First-principles data

CsAuH3 (I4/mmm) by optPBE-vdW (remark: doubtful) → conduction-band effective mass 0.42 mₑ
rhombohedral Be₆ZnS₂Se₅ (R3m) by HSE06 → conduction-band effective mass 0.35 mₑ
orthorhombic BaSrZr₂O₆ (Imm2) by HISS → conduction-band effective mass 0.60 mₑ
tetragonal Li₂MgCdAs₂ (P-4m2) by PBEsol → conduction-band effective mass 0.08 mₑ